Simulation summary

magnesium boron nitride (P6₃/m) was studied in r2SCAN+D3(BJ), where its me* equals 0.33 mₑ.

Within PBEsol, CoNiB2 (Amm2) (at 8 GPa) is found to have a V/N of 7.5 A^3/atom.